First-principles data

Formula & Space group & Case & Theory & Remark & Density of states within about 0.2 eV of the Fermi level [states/eV per atom] & Spin polarisation near the Fermi level [%] \\
\hline
Ni2O5Sr3 & Immm, orthorhombic & under biaxial strain of -2.4% in the (100) plane & DFT-PBE & doubtful & 0.388 & -37.06 \\